formula	symmetry	system	theory	WF [eV]
(100)-oriented ZrPt7Ge2 surface	I4/mmm	8.0 Å film	r2SCAN+D3(BJ)	4.93
(110)-oriented Mg2Y3In surface	P4/mmm	10.6 Å film	v2-sregTM	3.81